DFT results

[PET-OMat-S (machine-learned potential)] ordered Zr₀.₅Ti₀.₅N (space group R3̄m), neutral Ti vacancy, 28-site supercell, all Δμ = 0 relative to the elemental phases: formation enthalpy = 3.1 eV
[r2SCAN meta-GGA] As3 Ga1 In5 P3 (space group P31m): formation enthalpy = -0.4 eV per atom
[EAM (force field)] Fe2CoPd (space group Pmma) (remark: doubtful: it relaxed to a cell whose proportions differ from the given one's by over 8%): shear modulus (VRH average) = 56.44 GPa, Young's modulus (Voigt–Reuss–Hill average) = 153.2 GPa, ω_max(Γ) of the simulation cell = 302.0 cm^-1, Poisson's ratio (Voigt–Reuss–Hill average) = 0.357, longitudinal sound velocity vl (polycrystalline) = 5.194 km/s, shear sound speed (polycrystalline) = 2.448 km/s
[RPBE] Al1 Pd1, (001) slab, thickness ~7 Å, Pt replacing the outermost Al atoms: work function Φ = 4.6 eV